formula	symmetry	system	theory	result
Zn2SiO5	#44	B dopant on a Si site, 1 of 4 replaced	DFT-r2SCAN	net spin magnetisation per cell 1 Bohr magnetons; largest local magnetic moment (spin contribution) 0.174 Bohr magnetons
magnesium ditelluride(010)	#58	t_film = 7.0 Å	DFT-HSE06	EA 3.78 eV
barite (barium sulphate)	-	(001) facet, t_film = 7.1 Å	HSE12	calculated energy band gap 7.26 eV
Al2BP3(100)	#44	t_film = 7.2 Å	DFT-PBEsol	surface energy σ 0.96 J/m^2
NbAu2	#191	vanadium dopant on a Nb site, 1 of 9 replaced	DFT-r2SCAN	cell length a 4.658 Å; c 2.742 Å; ⟨d⟩ from the doped site to its 14 NNs 2.982 Å; per-atom volume change ΔV/V0 -0.197 %
LaCuS2	P3m1	(11-20) surface, 12.1 Å film	HSE12	valence band maximum below the vacuum level 4.85 eV
Cu2AlBS4(100)	#82	t_film = 10.1 Å	DFT-PBEsol	surface energy σ 1.19 J/m^2
Ca6AuZn5	#12	In dopant on a Zn site (next to 8 Ca), 1 of 15 replaced	PET-MAD-S 1.6 (machine-learned potential)	substitutional energy -0.59 eV